Relaxed structures from a DFT study of Sr on Hf's site next to a vacancy of O in HfZrO4 (Pc)

They can include metastable forms and reference structures, such as a clean host or a free molecule. Learned potentials proposed many of the starting structures, and made any amorphous part.

A periodic cell (Hf23O95SrZr24), relaxed in HSE06:
143
Lattice="-5.2703 -10.0914 5.0721 -5.2277 5.0457 -10.1443 5.2845 -5.0457 -10.1443" pbc="T T T"
Zr -0.046 -1.073 -17.942
O -1.482 -4.974 -16.572
O -1.354 -0.186 -16.453
O -3.144 -2.844 -15.964
Hf -2.424 -6.229 -15.213
Sr 0.052 -3.69 -15.195
Hf -2.622 -1.103 -15.101
O -3.846 -5.24 -13.956
O -1.311 -4.981 -13.853
O -3.863 -0.128 -13.889
O -1.24 0.208 -13.948
O -1.76 -2.258 -13.594
O -4.432 -2.799 -13.485
O -4.525 -7.926 -13.432
O -1.886 -7.298 -13.423
O 0.8 -2.806 -13.088
Zr -2.746 -8.902 -12.669
Zr -5.385 -6.249 -12.682
Zr -0.122 -6.213 -12.675
Zr -2.742 -3.908 -12.698
Zr 2.484 -3.862 -12.646
Zr -0.141 -1.154 -12.617
Zr -2.765 1.238 -12.636
O -4.066 -10.283 -11.433
O -1.382 -9.904 -11.411
O -3.997 -5.242 -11.41
O 3.88 -4.859 -11.391
O -1.37 -4.841 -11.365
O -4.023 -0.175 -11.399
O -1.405 0.189 -11.386
O 1.244 -5.247 -11.344
O -3.328 -7.915 -10.853
O -5.988 -7.338 -10.912
O -0.7 -7.237 -10.856
O -3.316 -2.841 -10.907
O -5.951 -2.209 -10.896
O -0.7 -2.161 -10.814
O -3.33 2.202 -10.847
O 1.987 -2.9 -10.722
Hf 0.199 -8.917 -10.153
Hf -2.395 -11.268 -10.141
Hf -5.056 -8.948 -10.118
Hf -2.416 -6.222 -10.131
Hf 2.811 -6.218 -10.129
Hf -5.035 -3.866 -10.138
Hf 0.207 -3.856 -10.122
Hf -2.452 -1.167 -10.116
Hf -5.073 1.173 -10.138
O -3.831 -10.294 -8.885
O -1.18 -9.879 -8.868
O -3.798 -5.221 -8.876
O -6.417 -4.882 -8.898
O -1.173 -4.862 -8.857
O 4.063 -4.791 -8.89
O -3.825 -0.141 -8.9
O -6.445 0.178 -8.901
O -1.179 0.177 -8.871
O 1.459 -5.235 -8.819
O -1.887 -12.269 -8.351
O -7.147 -2.204 -8.379
O -4.543 -7.928 -8.348
O 0.721 -7.908 -8.344
O -7.168 -7.196 -8.322
O -1.918 -7.215 -8.316
O 3.402 -7.218 -8.308
O -4.524 -2.858 -8.347
O 0.726 -2.889 -8.266
O -1.912 -2.172 -8.32
O -4.575 2.181 -8.29
Zr 2.479 -8.928 -7.655
Zr -0.148 -11.268 -7.617
Zr -2.767 -8.915 -7.602
Zr -5.377 -6.219 -7.61
Zr -0.146 -6.224 -7.601
Zr -8.011 -3.862 -7.626
Zr -2.771 -3.851 -7.579
Zr 2.47 -3.857 -7.567
Zr -5.381 -1.159 -7.573
Zr -0.151 -1.166 -7.595
Zr -2.773 1.186 -7.578
O -9.268 -5.223 -6.352
O -3.91 -0.284 -6.395
O -4.021 -10.267 -6.312
O 1.189 -10.233 -6.343
O -1.413 -9.9 -6.33
O -4.027 -5.235 -6.331
O 1.171 -5.2 -6.287
O -6.634 -4.856 -6.349
O -1.412 -4.863 -6.318
O -1.353 0.228 -6.322
O -3.267 2.317 -5.915
O -0.705 -12.254 -5.797
O -3.331 -7.9 -5.797
O -5.958 -7.247 -5.822
O -0.669 -7.231 -5.79
O -8.597 -2.85 -5.827
O -5.955 -2.195 -5.783
O -0.718 -2.157 -5.79
O -3.314 -2.889 -5.745
O 1.942 -2.908 -5.742
Hf 0.194 -13.926 -5.128
Hf -2.447 -11.265 -5.051
Hf 0.182 -8.926 -5.073
Hf -7.658 -6.218 -5.091
Hf -2.445 -6.223 -5.067
Hf -5.065 -3.864 -5.056
Hf -2.487 -1.124 -5.062
Hf -5.071 -8.911 -5.048
Hf 0.12 -3.818 -5.047
O -9.079 -5.217 -3.852
O -3.824 -10.275 -3.793
O -1.186 -9.9 -3.806
O -3.823 -5.247 -3.805
O -6.451 -4.881 -3.814
O -1.213 -4.868 -3.796
O -1.197 0.185 -3.804
O -3.81 -0.217 -3.719
O -4.533 -7.921 -3.261
O -7.152 -7.233 -3.311
O -1.902 -7.243 -3.273
O -1.938 -12.25 -3.223
O -4.561 -2.89 -3.234
O 0.697 -2.841 -3.248
O -1.912 -2.189 -3.244
Zr -2.772 -8.922 -2.52
Zr -5.406 -6.234 -2.535
Zr -0.176 -6.228 -2.514
Zr -2.791 -3.859 -2.536
Zr -0.171 -1.161 -2.525
O -4.015 -10.301 -1.256
O -1.387 -9.939 -1.26
O -4.033 -5.227 -1.267
O -1.409 -4.861 -1.262
O -3.333 -7.922 -0.728
O -5.92 -7.203 -0.704
O -3.336 -2.865 -0.694
O -0.71 -2.153 -0.674
Hf -2.454 -11.27 0.003
Hf -5.08 -8.92 0.006
Hf -2.455 -6.233 0
O -3.829 -10.268 1.253
O -3.854 -5.251 1.25
O -4.562 -7.921 1.818

A periodic cell (Hf23O95SrZr24, charge -1, net moment 1 μB), relaxed in HSE06:
143
Lattice="-5.2703 -10.0914 5.0721 -5.2277 5.0457 -10.1443 5.2845 -5.0457 -10.1443" pbc="T T T"
Zr -0.1 -1.127 -17.84
O -1.492 -4.996 -16.57
O -1.39 0.091 -16.49
O -3.201 -2.853 -15.94
Hf -2.428 -6.241 -15.205
Sr 0.05 -3.678 -15.22
Hf -2.51 -1.103 -15.188
O -3.846 -5.249 -13.956
O -1.205 0.202 -13.958
O -1.311 -4.981 -13.857
O -3.813 -0.165 -13.933
O -1.804 -2.239 -13.544
O -4.533 -7.926 -13.419
O -1.885 -7.305 -13.42
O -4.475 -2.846 -13.44
O 0.798 -2.818 -13.091
Zr -2.756 -8.919 -12.671
Zr -5.378 -6.236 -12.679
Zr -0.122 -6.214 -12.683
Zr -2.741 -3.899 -12.701
Zr 2.486 -3.871 -12.654
Zr -2.759 1.212 -12.662
Zr -0.137 -1.16 -12.637
O -4.052 -10.263 -11.412
O -1.379 -9.903 -11.41
O -3.993 -5.234 -11.408
O 1.247 -5.247 -11.358
O 3.886 -4.865 -11.403
O -1.367 -4.841 -11.37
O -4.013 -0.179 -11.42
O -1.396 0.192 -11.397
O -3.32 -7.904 -10.855
O -5.953 -7.261 -10.87
O -0.693 -7.232 -10.852
O -3.311 -2.847 -10.886
O -5.939 -2.195 -10.886
O -3.323 2.194 -10.865
O -0.695 -2.159 -10.817
O 1.993 -2.908 -10.721
Hf -2.403 -11.264 -10.143
Hf -5.057 -8.927 -10.134
Hf 0.203 -8.916 -10.149
Hf -2.417 -6.217 -10.135
Hf 2.817 -6.212 -10.138
Hf -5.038 -3.863 -10.139
Hf 0.204 -3.858 -10.133
Hf -2.443 -1.169 -10.126
Hf -5.063 1.172 -10.146
O -3.819 -10.283 -8.88
O -1.175 -9.885 -8.867
O -3.801 -5.223 -8.876
O -6.422 -4.875 -8.891
O -1.18 -4.858 -8.862
O 4.053 -4.817 -8.897
O -3.828 -0.16 -8.915
O -6.444 0.185 -8.9
O -1.178 0.174 -8.877
O 1.441 -5.236 -8.845
O -1.89 -12.273 -8.351
O -7.151 -2.206 -8.377
O -4.541 -7.925 -8.335
O 0.713 -7.914 -8.336
O -7.168 -7.205 -8.329
O -1.919 -7.214 -8.319
O 3.357 -7.205 -8.315
O -4.532 -2.868 -8.334
O 0.703 -2.88 -8.286
O -1.922 -2.166 -8.318
O -4.567 2.169 -8.321
Zr -0.147 -11.275 -7.611
Zr -2.767 -8.915 -7.603
Zr 2.484 -8.923 -7.631
Zr -5.385 -6.223 -7.609
Zr -0.145 -6.224 -7.609
Zr -8.013 -3.865 -7.618
Zr -2.771 -3.851 -7.582
Zr 2.474 -3.853 -7.601
Zr -5.385 -1.162 -7.577
Zr -0.148 -1.169 -7.595
Zr -2.78 1.182 -7.59
O -3.908 -0.294 -6.406
O -4.019 -10.273 -6.314
O 1.184 -10.245 -6.338
O -1.412 -9.907 -6.33
O -9.273 -5.236 -6.345
O -4.025 -5.24 -6.331
O 1.198 -5.211 -6.314
O -6.642 -4.864 -6.342
O -1.402 -4.864 -6.326
O -1.351 0.225 -6.326
O -3.235 2.305 -5.924
O -0.701 -12.269 -5.79
O -3.327 -7.904 -5.79
O -5.954 -7.245 -5.817
O -0.68 -7.232 -5.792
O -8.597 -2.865 -5.817
O 1.932 -2.877 -5.764
O -5.953 -2.206 -5.782
O -0.715 -2.167 -5.791
O -3.31 -2.897 -5.743
Hf 0.19 -13.956 -5.101
Hf -2.442 -11.269 -5.053
Hf -5.071 -8.914 -5.056
Hf 0.183 -8.922 -5.072
Hf -7.674 -6.225 -5.078
Hf -2.439 -6.222 -5.07
Hf -5.065 -3.871 -5.055
Hf 0.151 -3.835 -5.065
Hf -2.482 -1.13 -5.071
O -3.824 -10.275 -3.797
O -1.194 -9.899 -3.808
O -9.073 -5.227 -3.828
O -3.813 -5.245 -3.803
O -6.443 -4.888 -3.811
O -1.193 -4.872 -3.806
O -1.191 0.179 -3.81
O -3.798 -0.23 -3.723
O -4.534 -7.921 -3.263
O -7.144 -7.241 -3.309
O -1.907 -7.234 -3.271
O 0.702 -2.863 -3.259
O -1.908 -2.193 -3.25
O -1.933 -12.238 -3.218
O -4.558 -2.894 -3.235
Zr -2.772 -8.917 -2.527
Zr -5.402 -6.236 -2.532
Zr -0.157 -6.232 -2.529
Zr -2.782 -3.859 -2.535
Zr -0.166 -1.175 -2.533
O -4.015 -10.289 -1.259
O -1.388 -9.912 -1.262
O -4.029 -5.227 -1.265
O -1.404 -4.865 -1.269
O -3.329 -7.916 -0.729
O -5.91 -7.196 -0.699
O -3.336 -2.866 -0.699
O -0.72 -2.172 -0.7
Hf -2.449 -11.265 -0.002
Hf -5.079 -8.916 0.003
Hf -2.45 -6.227 -0.001
O -3.829 -10.271 1.257
O -3.845 -5.246 1.257
O -4.561 -7.923 1.818

A periodic cell (Hf23O95SrZr24, charge -2), relaxed in HSE06:
143
Lattice="-5.2703 -10.0914 5.0721 -5.2277 5.0457 -10.1443 5.2845 -5.0457 -10.1443" pbc="T T T"
Zr -0.165 -1.175 -17.756
O -1.499 -5.023 -16.559
O -1.393 0.212 -16.5
O -3.247 -2.867 -15.914
Hf -2.436 -6.252 -15.194
Sr 0.053 -3.684 -15.226
Hf -2.422 -1.14 -15.239
O -3.851 -5.254 -13.95
O -1.209 0.223 -13.95
O -1.315 -4.982 -13.851
O -3.809 -0.172 -13.942
O -1.842 -2.225 -13.494
O -4.535 -7.92 -13.412
O -1.882 -7.31 -13.416
O -4.501 -2.868 -13.411
O 0.795 -2.831 -13.084
Zr -2.759 -8.935 -12.674
Zr -5.379 -6.235 -12.67
Zr -0.124 -6.217 -12.684
Zr -2.746 -3.896 -12.694
Zr 2.486 -3.873 -12.659
Zr -0.144 -1.164 -12.664
Zr -2.763 1.189 -12.68
O -4.027 -10.257 -11.414
O -1.369 -9.901 -11.407
O -3.995 -5.231 -11.401
O 1.245 -5.244 -11.368
O 3.891 -4.864 -11.411
O -1.369 -4.846 -11.367
O -4.006 -0.182 -11.419
O -1.391 0.192 -11.4
O -3.321 -7.901 -10.855
O -3.309 -2.853 -10.865
O -5.932 -2.187 -10.877
O -3.322 2.19 -10.864
O -5.936 -7.233 -10.844
O -0.689 -7.231 -10.843
O -0.693 -2.158 -10.818
O 1.997 -2.916 -10.715
Hf 2.82 -6.204 -10.152
Hf -2.408 -11.26 -10.147
Hf -5.059 -8.941 -10.145
Hf 0.212 -8.916 -10.139
Hf -2.421 -6.221 -10.134
Hf -5.042 -3.86 -10.135
Hf 0.198 -3.858 -10.141
Hf -2.436 -1.169 -10.129
Hf -5.058 1.178 -10.141
O -3.814 -10.277 -8.879
O -1.173 -9.888 -8.864
O -3.803 -5.225 -8.872
O 1.426 -5.24 -8.862
O -6.422 -4.873 -8.883
O -1.184 -4.855 -8.861
O 4.04 -4.823 -8.897
O -3.824 -0.167 -8.917
O -6.434 0.186 -8.891
O -1.177 0.172 -8.878
O 3.326 -7.199 -8.353
O -7.149 -2.211 -8.376
O -1.892 -12.272 -8.348
O -4.54 -7.927 -8.328
O 0.708 -7.918 -8.323
O -7.174 -7.203 -8.323
O -1.92 -7.214 -8.317
O -4.534 -2.875 -8.322
O 0.691 -2.876 -8.298
O -1.926 -2.165 -8.314
O -4.569 2.165 -8.321
Zr -0.142 -11.276 -7.605
Zr -2.768 -8.916 -7.601
Zr 2.498 -8.9 -7.591
Zr -5.39 -6.233 -7.608
Zr -0.141 -6.222 -7.61
Zr -8.014 -3.867 -7.614
Zr -2.77 -3.854 -7.583
Zr 2.471 -3.855 -7.624
Zr -5.387 -1.165 -7.573
Zr -0.147 -1.172 -7.591
Zr -2.783 1.181 -7.592
O -3.903 -0.306 -6.409
O -4.02 -10.28 -6.32
O 1.176 -10.254 -6.327
O -1.414 -9.91 -6.327
O -9.276 -5.242 -6.349
O -4.021 -5.246 -6.329
O 1.222 -5.219 -6.332
O -6.646 -4.868 -6.336
O -1.393 -4.866 -6.328
O -1.348 0.223 -6.328
O -3.215 2.292 -5.919
O -0.699 -12.275 -5.783
O -3.325 -7.91 -5.785
O -5.948 -7.245 -5.81
O -0.688 -7.232 -5.79
O -8.6 -2.869 -5.817
O 1.922 -2.857 -5.779
O -5.952 -2.217 -5.777
O -0.713 -2.175 -5.79
O -3.307 -2.905 -5.74
Hf 0.19 -13.976 -5.082
Hf -2.441 -11.273 -5.053
Hf -5.071 -8.922 -5.063
Hf 0.176 -8.923 -5.065
Hf -7.683 -6.227 -5.071
Hf -2.436 -6.222 -5.069
Hf -5.063 -3.878 -5.054
Hf 0.176 -3.854 -5.072
Hf -2.476 -1.136 -5.074
O -3.825 -10.276 -3.799
O -1.203 -9.9 -3.802
O -9.051 -5.205 -3.837
O -3.808 -5.247 -3.798
O -6.429 -4.896 -3.806
O -1.192 -4.869 -3.81
O -1.187 0.178 -3.815
O -3.79 -0.242 -3.723
O -4.536 -7.924 -3.263
O -7.142 -7.243 -3.303
O -1.91 -7.229 -3.27
O 0.707 -2.861 -3.27
O -1.908 -2.192 -3.251
O -1.933 -12.23 -3.213
O -4.556 -2.897 -3.236
Zr -2.772 -8.915 -2.529
Zr -5.396 -6.238 -2.528
Zr -0.144 -6.226 -2.539
Zr -2.778 -3.858 -2.533
Zr -0.162 -1.179 -2.54
O -4.016 -10.28 -1.262
O -1.392 -9.903 -1.257
O -4.023 -5.227 -1.259
O -1.399 -4.863 -1.268
O -3.326 -7.908 -0.729
O -5.905 -7.193 -0.696
O -3.341 -2.862 -0.708
O -0.724 -2.18 -0.72
Hf -2.445 -11.269 0
Hf -5.076 -8.913 0.001
Hf -2.444 -6.219 0.007
O -3.827 -10.267 1.255
O -3.832 -5.238 1.269
O -4.559 -7.92 1.815

A periodic cell (Hf23O95SrZr24), relaxed in DD-r2SCAN (20.5% exact exchange):
143
Lattice="-5.2573 -10.0683 5.0593 -5.2122 5.0342 -10.1186 5.2723 -5.0342 -10.1186" pbc="T T T"
Zr -0.044 -1.076 -17.898
O -1.472 -4.966 -16.532
O -1.338 -0.181 -16.406
O -3.128 -2.844 -15.911
Hf -2.416 -6.214 -15.175
Sr 0.046 -3.667 -15.166
Hf -2.612 -1.099 -15.065
O -3.839 -5.237 -13.923
O -3.856 -0.136 -13.857
O -1.242 0.215 -13.914
O -1.309 -4.963 -13.826
O -1.758 -2.244 -13.551
O -4.518 -7.922 -13.386
O -1.887 -7.27 -13.376
O -4.425 -2.804 -13.442
O 0.784 -2.82 -13.035
Zr -5.366 -6.236 -12.65
Zr -2.731 -3.9 -12.666
Zr -2.734 -8.886 -12.638
Zr -0.118 -6.196 -12.647
Zr 2.481 -3.857 -12.616
Zr -0.136 -1.152 -12.582
Zr -2.754 1.233 -12.603
O -4.042 -10.271 -11.403
O -1.367 -9.879 -11.381
O -3.976 -5.236 -11.38
O 3.881 -4.845 -11.362
O -4.002 -0.18 -11.37
O -1.391 0.191 -11.356
O 1.252 -5.241 -11.317
O -1.356 -4.828 -11.339
O -5.968 -7.321 -10.873
O -3.302 -2.839 -10.867
O -5.93 -2.202 -10.857
O -3.314 -7.906 -10.811
O -0.692 -7.217 -10.816
O -0.692 -2.152 -10.768
O -3.314 2.19 -10.803
O 1.99 -2.899 -10.681
Hf -2.386 -11.24 -10.116
Hf -5.042 -8.935 -10.094
Hf 0.2 -8.899 -10.127
Hf -2.408 -6.208 -10.107
Hf 2.805 -6.202 -10.104
Hf -5.021 -3.861 -10.112
Hf 0.209 -3.851 -10.099
Hf -2.444 -1.163 -10.089
Hf -5.058 1.166 -10.112
O -3.83 -10.285 -8.864
O -3.794 -5.219 -8.857
O -6.405 -4.866 -8.877
O 4.046 -4.775 -8.867
O -3.822 -0.151 -8.879
O -6.434 0.183 -8.882
O -1.184 -9.851 -8.849
O 1.449 -5.231 -8.802
O -1.176 -4.845 -8.84
O -1.182 0.183 -8.85
O -1.892 -12.23 -8.316
O -4.539 -7.925 -8.317
O 0.712 -7.902 -8.311
O -7.155 -7.17 -8.289
O -1.92 -7.189 -8.284
O 3.385 -7.193 -8.279
O -4.518 -2.865 -8.315
O -7.133 -2.191 -8.349
O -1.914 -2.156 -8.287
O -4.571 2.161 -8.251
O 0.718 -2.895 -8.235
Zr -0.145 -11.243 -7.596
Zr -2.758 -8.898 -7.583
Zr 2.474 -8.911 -7.637
Zr -5.359 -6.206 -7.591
Zr -0.144 -6.209 -7.583
Zr -7.986 -3.857 -7.607
Zr -2.76 -3.846 -7.561
Zr -5.365 -1.157 -7.554
Zr -0.147 -1.164 -7.576
Zr -2.762 1.179 -7.558
Zr 2.467 -3.851 -7.548
O -3.895 -0.286 -6.377
O -4 -10.249 -6.295
O 1.194 -10.215 -6.325
O -1.4 -9.875 -6.313
O -9.233 -5.218 -6.336
O -4.005 -5.228 -6.314
O 1.178 -5.192 -6.273
O -6.606 -4.844 -6.332
O -1.398 -4.85 -6.303
O -1.339 0.228 -6.306
O -3.242 2.299 -5.882
O -0.697 -12.222 -5.766
O -3.318 -7.887 -5.77
O -5.937 -7.229 -5.794
O -0.662 -7.211 -5.763
O -8.569 -2.85 -5.799
O -5.935 -2.19 -5.755
O -0.71 -2.149 -5.761
O -3.299 -2.888 -5.717
O 1.942 -2.907 -5.713
Hf 0.195 -13.898 -5.114
Hf 0.183 -8.909 -5.061
Hf -7.637 -6.203 -5.078
Hf -2.437 -6.208 -5.055
Hf -2.439 -11.239 -5.038
Hf -5.056 -8.895 -5.035
Hf -5.051 -3.859 -5.044
Hf 0.121 -3.813 -5.035
Hf -2.481 -1.121 -5.048
O -3.82 -10.26 -3.786
O -1.188 -9.871 -3.798
O -9.059 -5.212 -3.847
O -3.819 -5.244 -3.798
O -6.44 -4.863 -3.806
O -1.216 -4.851 -3.79
O -1.201 0.191 -3.797
O -3.807 -0.221 -3.717
O -7.141 -7.206 -3.29
O -1.904 -7.217 -3.255
O -1.94 -12.213 -3.203
O -4.528 -7.915 -3.242
O -4.555 -2.895 -3.215
O 0.687 -2.848 -3.227
O -1.914 -2.173 -3.222
Zr -2.763 -8.904 -2.513
Zr -5.389 -6.219 -2.528
Zr -0.174 -6.214 -2.508
Zr -2.782 -3.852 -2.53
Zr -0.167 -1.157 -2.519
O -3.995 -10.283 -1.252
O -1.374 -9.914 -1.255
O -4.013 -5.219 -1.263
O -1.396 -4.845 -1.258
O -3.32 -7.91 -0.713
O -5.897 -7.181 -0.686
O -3.322 -2.865 -0.678
O -0.701 -2.143 -0.654
Hf -2.447 -11.245 0.004
Hf -5.067 -8.902 0.006
Hf -2.449 -6.217 -0.001
O -3.826 -10.254 1.248
O -3.851 -5.249 1.245
O -4.559 -7.916 1.827

A periodic cell (Hf23O95SrZr24, charge -1, net moment 1 μB), relaxed in DD-r2SCAN (20.5% exact exchange):
143
Lattice="-5.2573 -10.0683 5.0593 -5.2122 5.0342 -10.1186 5.2723 -5.0342 -10.1186" pbc="T T T"
Zr -0.101 -1.127 -17.789
O -1.483 -4.984 -16.528
O -1.376 0.102 -16.444
O -3.189 -2.851 -15.887
Hf -2.422 -6.224 -15.167
Sr 0.047 -3.661 -15.184
Hf -2.5 -1.098 -15.152
O -3.841 -5.244 -13.923
O -3.808 -0.172 -13.901
O -1.208 0.207 -13.923
O -1.312 -4.964 -13.828
O -1.801 -2.225 -13.504
O -4.528 -7.919 -13.372
O -1.888 -7.276 -13.373
O -4.47 -2.85 -13.396
O 0.781 -2.831 -13.035
Zr -0.12 -6.197 -12.653
Zr -2.732 -3.889 -12.668
Zr -2.746 -8.901 -12.639
Zr -5.362 -6.22 -12.645
Zr 2.482 -3.865 -12.622
Zr -0.134 -1.156 -12.601
Zr -2.749 1.207 -12.63
O -4.031 -10.245 -11.379
O -1.366 -9.877 -11.38
O -3.974 -5.225 -11.378
O 3.885 -4.851 -11.373
O -3.993 -0.182 -11.39
O -1.384 0.194 -11.367
O 1.254 -5.24 -11.33
O -1.355 -4.827 -11.343
O -3.308 -7.891 -10.812
O -5.932 -7.239 -10.827
O -0.687 -7.211 -10.81
O -3.299 -2.843 -10.846
O -5.92 -2.186 -10.846
O -0.689 -2.148 -10.771
O -3.311 2.184 -10.822
O 1.994 -2.906 -10.677
Hf -2.397 -11.234 -10.117
Hf -5.044 -8.909 -10.108
Hf 0.202 -8.897 -10.123
Hf -2.411 -6.201 -10.11
Hf 2.809 -6.197 -10.112
Hf -5.026 -3.857 -10.112
Hf 0.204 -3.851 -10.11
Hf -2.438 -1.164 -10.098
Hf -5.05 1.168 -10.12
O -3.818 -10.271 -8.857
O -3.799 -5.218 -8.856
O -6.413 -4.857 -8.87
O 4.034 -4.801 -8.875
O -3.827 -0.169 -8.893
O -6.436 0.192 -8.881
O -1.184 0.183 -8.856
O -1.181 -9.855 -8.847
O 1.429 -5.231 -8.827
O -1.185 -4.839 -8.843
O -1.896 -12.233 -8.315
O -4.537 -7.92 -8.302
O 0.701 -7.908 -8.304
O -7.157 -7.178 -8.296
O -1.923 -7.186 -8.287
O 3.338 -7.18 -8.284
O -4.528 -2.873 -8.303
O 0.692 -2.884 -8.255
O -7.139 -2.191 -8.347
O -1.926 -2.149 -8.284
O -4.563 2.152 -8.287
Zr -0.146 -11.249 -7.591
Zr -2.759 -8.896 -7.583
Zr 2.474 -8.906 -7.614
Zr -5.369 -6.208 -7.59
Zr -0.144 -6.207 -7.59
Zr -7.991 -3.858 -7.598
Zr -2.763 -3.844 -7.564
Zr 2.467 -3.844 -7.584
Zr -5.372 -1.158 -7.558
Zr -0.148 -1.164 -7.576
Zr -2.772 1.177 -7.57
O -3.893 -0.296 -6.387
O -4 -10.254 -6.296
O 1.187 -10.226 -6.32
O -1.4 -9.881 -6.313
O -9.241 -5.229 -6.327
O -4.006 -5.231 -6.314
O 1.202 -5.202 -6.3
O -6.617 -4.85 -6.324
O -1.39 -4.849 -6.31
O -1.34 0.227 -6.31
O -3.217 2.292 -5.892
O -0.696 -12.237 -5.759
O -3.316 -7.89 -5.761
O -5.936 -7.225 -5.788
O -0.676 -7.211 -5.765
O -8.573 -2.863 -5.788
O -5.936 -2.199 -5.755
O -0.709 -2.158 -5.762
O -3.298 -2.894 -5.715
O 1.93 -2.873 -5.736
Hf 0.188 -13.927 -5.085
Hf 0.182 -8.903 -5.059
Hf -7.656 -6.208 -5.064
Hf -2.434 -6.205 -5.057
Hf 0.15 -3.829 -5.053
Hf -2.476 -1.126 -5.056
Hf -2.436 -11.241 -5.039
Hf -5.058 -8.896 -5.042
Hf -5.052 -3.864 -5.042
O -3.822 -10.259 -3.789
O -1.198 -9.869 -3.8
O -9.056 -5.221 -3.82
O -3.812 -5.241 -3.795
O -6.434 -4.869 -3.802
O -1.198 -4.853 -3.799
O -1.196 0.186 -3.802
O -3.796 -0.234 -3.72
O -7.134 -7.213 -3.288
O -1.911 -7.207 -3.252
O -1.937 -12.198 -3.197
O -4.532 -7.914 -3.243
O -4.554 -2.897 -3.216
O 0.692 -2.868 -3.239
O -1.911 -2.176 -3.229
Zr -2.765 -8.898 -2.52
Zr -5.388 -6.22 -2.524
Zr -0.157 -6.216 -2.523
Zr -2.775 -3.852 -2.528
Zr -0.164 -1.17 -2.527
O -3.998 -10.269 -1.255
O -1.377 -9.885 -1.257
O -4.01 -5.218 -1.261
O -1.393 -4.849 -1.266
O -3.318 -7.902 -0.713
O -5.89 -7.174 -0.68
O -3.325 -2.865 -0.682
O -0.715 -2.163 -0.683
Hf -2.445 -11.237 -0.002
Hf -5.068 -8.897 0.004
Hf -2.446 -6.21 -0.001
O -3.828 -10.255 1.253
O -3.846 -5.243 1.252
O -4.559 -7.917 1.826
